Calculated properties

PBEsol ΔSCF on r2SCAN+rVV10 geometries run on bare (0001)-oriented β-Si₃N₄ surface, surface Si atom (bonded to 3 N, and to N of the adsorbate; 0.2 Å below the adsorbate-free surface's top heavy atom; one of 3 alike) beside intact adsorbed Zr(NMe2)4, coverage = 0.67/nm2 (remark: its lab check passed, but had no case like this; the surface is metastable, as it has a lower form; partly dissociated, with a bond stretched by over 18%) finished: core-level Si 2p3/2 binding energy (from the vacuum level of the adsorbate-free surface, calibrated to one measured line) = 106.96 eV, core-level Si 2p3/2 binding-energy shift (relative to the substrate's own line) = 0.23 eV
r2SCAN ΔSCF on r2SCAN+rVV10 geometries run on Si₀.₅Ge₀.₅(100)-(2×1) slab whose dimer atoms each carry one H, surface Si atom (bonded to Si and 2 Ge, and to O of the adsorbate; level with the adsorbate-free surface's top heavy atom) beside reacted HCHO (turned into CH3O (with H from the slab, on Si)), coverage = 0.82/nm2 (remark: one random arrangement of the alloy; other products may be lower) finished: core-level Si 2p3/2 binding energy (from the vacuum level of the adsorbate-free surface, calibrated to one measured line) = 104.73 eV, core-level Si 2p3/2 binding-energy shift (relative to the substrate's own line) = 0.78 eV, initial-state part of the Si 2p3/2 shift (relative to the substrate's own line) = 0.43 eV, final-state (screening) part of the Si 2p3/2 shift (relative to the substrate's own line) = 0.35 eV
HSE06 ΔSCF on r2SCAN+rVV10 geometries run on Si(100)-(2×1) with two Cl atoms per dimer, one at each end, Si atom (in SiH2; bonded to 2 H, and to Cl and Si of the surface) of reacted SiH2 (turned into ClH2Si (with Cl from the slab, on Si)), coverage = 0.85/nm2 (remark: its lab check passed, but had no case like this; other products may be lower) finished: core-level Si 2p3/2 binding energy (from the vacuum level of the adsorbate-free surface, calibrated to one measured line) = 106.25 eV, core-level Si 2p3/2 binding-energy shift (relative to the substrate's own line) = 1.18 eV
PBEsol ΔSCF on r2SCAN+rVV10 geometries run on α-cristobalite SiO2(101) with 4.9 F per nm², surface Si atom (bonded to 3 O and F, and to O of the adsorbate; 1.3 Å below the adsorbate-free surface's top heavy atom) beside intact adsorbed AlMe2(OiPr), coverage 0.61 per nm² (remark: its lab check passed, but had no case like this) finished: core-level Si 2p3/2 binding energy (from the vacuum level of the adsorbate-free surface, calibrated to one measured line) = 109.60 eV, core-level Si 2p3/2 binding-energy shift (relative to the substrate's own line) = 0.10 eV